## Hg2Zn2V2O9 in P-3c1
PBE+U results
V/N: 13 Å3/atom

## Hf3 Se4 Te2 in P3m1
LDA results
V/N: 25 Å3/atom

## Al4 N3 P1 in P-43m
r²SCAN+SOC results
remark: doubtful: the gap is so narrow that the bands may be crossed or inverted
theoretical minimum direct band gap: 0.213 eV

## TiAlN2 in I-42d, on the lattice of InAlN2
PBEsol results
density of states within about 0.2 eV of the Fermi energy: 0.710 states/eV per atom